DFT results

Task: estimate the r2SCAN + SOC result for Fe2NiSi [I4/mmm].
Answer: anisotropy constant K 0.25 MJ/m³, magnetic anisotropy ΔE 0.035 meV per magnetic atom, magnetocrystalline anisotropy field μ₀H_A 0.48 T, magnetic hardness parameter κ 0.42 and upper limit of the energy product 327 kJ/m³

Task: estimate the r2SCAN with HSE06 band edges result for K_Ba in Ba4Ti3O10 [Fmm2] (8c site (0, 0.2, 0.0), most favorable growth conditions for this defect).
Answer: defect formation energy with EF halfway between the VBM and CBM 0.03 eV

Q: What does r2SCAN+rVV10 give for IrVSe4 [Cm]?
A: The electric field gradient Vzz at Ir is 9.77 ×10²¹ V/m², the iridium electric field gradient (EFG) asymmetry parameter is 0.32, the magnitude of the Ir quadrupole coupling constant is 193 MHz and the highest Ir NQR frequency is 98.0 MHz.

Task: estimate the r2SCAN + SOC result for MnNi9Al2 [P4/mmm].
Answer: Mn orbital moment for magnetization along the c axis 0.013 μB and orbital moment per Mn atom (M ∥ a) 0.013 μB

Q: What does r2SCAN+rVV10 give for Au-197 Moessbauer spectrometry of Y4AuAsTe2 [P2/m]?
A: The quadrupolar splitting for Au is -2.37 mm/s, the electric field gradient Vzz at Au is -20.4 ×10²¹ V/m² and the gold electric field gradient (EFG) asymmetry parameter is 0.76.

Task: estimate the r2SCAN meta-GGA result for HfZrMoPt [P4mm].
Answer: electric field gradient Vzz at Pt -29.0 ×10²¹ V/m² and platinum electric field gradient (EFG) asymmetry parameter 0.00

Q: What does r2SCAN+rVV10 give for Ba2HgBi2 [Cmc21]?
A: The electric field gradient Vzz at Hg is -7.13 ×10²¹ V/m², the mercury electric field gradient (EFG) asymmetry parameter is 0.93, the magnitude of the Hg quadrupole coupling constant is 66.8 MHz and the highest Hg NQR frequency is 37.9 MHz.

Q: What does r2SCAN + SOC give for Cr3Fe4 [I4/mmm]?
A: The anisotropy constant K is -1.94 MJ/m³ and the magnetic anisotropy ΔE is -0.15 meV per magnetic atom.